Simulation summary

α-cristobalite SiO2(101) with a single-silanol density of 4.9 × 10^14 cm⁻², etch step (*CH2)(*O)2SiF + CH3F(g) → (*O)2SiF2 + *CH2(CH3) (CH3F breaking the Si-C back bond; CH2 in place of one of the site's O neighbours), periodic surface cell, 1.63 nm² in area
functional: rev-vdW-DF2//r2SCAN+rVV10
remark: not checked against measurements
pre-reaction adsorption energy, negative for a bound state: -0.30 eV

AlN, layered hexagonal, buckling suppressed by constraint, Sc dopant on 27.1% of cation sites, lattice-matched in plane to wurtzite (0001), biaxially strained by -1%, one SQS supercell (Al35Sc13N48)
functional: r2SCAN+rVV10
remark: not checked against measurements
cell length a: 3.196 Å
c: 4.518 Å

reaction TiCpNCl* → TiNCl* + (Cp)* on N/Ti-terminated TiN(100)
functional: RPBE//rev-vdW-DF2
remark: this method puts whole depositions too far uphill
reaction energy relative to isolated adsorbed species, without coadsorbate interactions: 1.43 eV

amorphous multicomponent oxide with In, Ga and Zn cations in a mole ratio of 1:1:4, O atom (bonded to 1 In, 1 Ga and 2 Zn; 3.97 Å from the defect) at interstitial H (charge +1; as a hydroxyl; nearest metals Ga at 2.4 Å, Zn at 2.6 Å, In at 2.6 Å, Ga at 3.1 Å and Ga at 3.5 Å)
functional: r2SCAN
remark: not checked against measurements; a learned potential made the glass; without the cell's charged background, about 0.2 eV higher per unit of positive charge; with the core hole its sign may differ
O 1s binding energy shift in the initial-state approximation, relative to the O mean in the pristine film: 0.82 eV
O 1s binding energy shift in the initial-state approximation, relative to the same atom without the defect: 0.08 eV

CH3NH2 adsorbed on the Mo/N-terminated (001) surface of β-Mo2N
functional: r2SCAN+rVV10//rev-vdW-DF2
remark: the same calculation in rev-vdW-DF2 missed its lab check on binding energies
harmonic Gibbs free energy of adsorption at 10 Pa and 200 °C: -0.29 eV
harmonic Gibbs free energy of adsorption at 10 Pa and 300 °C: -0.05 eV
harmonic Gibbs free energy of adsorption at 10 Pa and 400 °C: 0.20 eV

interstitial O in the subsurface of Si-terminated TaSi2(10-12), 1.0 O nm⁻², minimum-energy site for 2.15 Å ≤ depth ≤ 4.3 Å
functional: rev-vdW-DF2
remark: this method missed its lab check on pure metals
ΔE_abs of O vs. gas-phase H2O − H2 (negative = exothermic): 1.50 eV
energy with respect to surface-adsorbed O: 3.06 eV

(0001) facet of LaF3, reaction La(CO)* + 3 F* → La vacancy + LaF3(CO)(g) at a top La atom (originally bonded to 9 F), periodic surface cell, 1.33 nm² in area
functional: ωB97M-V//r2SCAN+rVV10
remark: not checked against measurements
ΔE_des of the etch product: 6.54 eV

reaction [In(H2O)6]³⁺ + C4H5NO4²⁻ ⇌ [In(C4H5NO4)(H2O)4]⁺ + 2 H2O in aqueous solution, ligand, in any protonation state: iminodiacetate
functional: r2SCAN-D4/SMD//B3LYP-D4 with 12 explicit outer waters
remark: the same calculation in ωB97M-V/SMD missed its lab check; the method's mean absolute error on like measurements is 1.9 log units; a structure keeps a stray imaginary mode
log10 K_assoc at T = 25 °C: 17.8